First-principles data

We ran r2SCAN+rVV10 on an unsupported 8-cation-layer ZrO₂ (011) slab cleaved from the monoclinic P21/c phase (HF coverage of 1 per 38 Å² on each side) (remark: not checked against measurements) and found that its effective coordination number in cation layer 1 (counted from the surface, mean of both faces) is 5.8, its effective coordination number in cation layer 2 (counted from the surface, mean of both faces) is 6.7, its effective coordination number in cation layer 3 (counted from the surface, mean of both faces) is 6.8 and its effective coordination number in cation layer 4 (counted from the surface, mean of both faces) is 6.7.